{"compound": "In2Ga2SSe3", "space_group": "P3m1", "method": "PBE+D3(BJ)", "cell length a [Å]": 3.857, "lattice parameter c [Å]": 16.27, "ρ_calc [g/cm³]": 5.055, "mean nearest-neighbour (NN) spacing [Å]": 2.539, "min. S–1NN distance [Å]": 2.528, "largest S–ligand distance in the first coordination shell [Å]": 2.528}
{"compound": "Ge3 N8 Si2 Sn1", "space_group": "#6", "system": "+0.8% uniaxial strain along [100]", "method": "PBEsol", "cell length a [Å]": 8.089, "cell parameter along the b axis [Å]": 3.074, "lattice parameter c [Å]": 8.048, "ρ_calc [g/cm³]": 4.830, "mean nearest-neighbour (NN) spacing [Å]": 1.800, "min. Si–1NN distance [Å]": 1.740}
{"compound": "La3 N3 O4 Ti2", "space_group": "#119", "method": "r2SCAN", "cell length a [Å]": 3.929, "lattice parameter c [Å]": 20.71, "ρ_calc [g/cm³]": 6.425, "mean nearest-neighbour (NN) spacing [Å]": 2.147}
{"compound": "6H-SiC", "system": "started as P63mc", "measured": "a = 3.08 Å (wurtzite, 6-layer polytype, listed c/a implies six-layer (6H) cell), density = 3.2 g/cm³ (α (6H))", "method": "PBE", "cell length a [Å]": 3.100, "lattice parameter c [Å]": 15.21, "ρ_calc [g/cm³]": 3.156, "mean nearest-neighbour (NN) spacing [Å]": 1.898, "minimum Si–neighbor distance d_min [Å]": 1.897}